Simulation summary

## Ga7P4Sb3 in #8, Cm configuration, 48% heteroatomic pairs
HSE06 hybrid DFT results
remark: doubtful: it includes the strain energy of another functional's geometry
energy difference ΔE with respect to the Cm arrangement having 52% dissimilar-atom pairs: -2.974 meV/atom